Calculated properties

Hg2P3 (C2/m) / PBEsol / formation energy: 0.08 eV/atom
Zn2SnGeO6 (No. 146) / LDA (remark: doubtful: it includes the strain energy of another functional's geometry) / formation energy: -1.74 eV/atom
lanthanum scandium oxide (No. 156) / PBE / formation energy: -3.35 eV/atom
Pb6SiC5 (No. 8) / LDA (remark: doubtful: it includes the strain energy of another functional's geometry) / formation energy: 1.20 eV/atom
Na2GdAgI6 (No. 146) / PBE+U / formation energy: -1.32 eV/atom
Pb2HfTiO6 (P4mm) / rSCAN / formation energy: -2.75 eV/atom
TaMoN2 (P3m1) / PET-OMAD-S (machine-learned potential) / formation energy: -0.58 eV/atom
CdZn (P-6m2) / PBE / formation energy: 0.10 eV/atom